At the HSE06 ΔSCF level, a Si atom (bonded to 1 O at 1.87 Å and 3 Si at 2.34 to 2.38 Å; 2.5 Å from the defect's centre; 0.8 Å into the Si from the interface) at interstitial H (charge +1; 1.2 Å into the amorphous SiO2 from the interface) in a stack of (110)Si/SiO2 structure (remark: atoms' shifts narrowly missed their lab check; one small model of the interface; the frozen core made Si's shifts 12% too large in test molecules) shows a core-level Si 2p binding-energy shift (relative to the same atom without the defect) of 0.89 eV.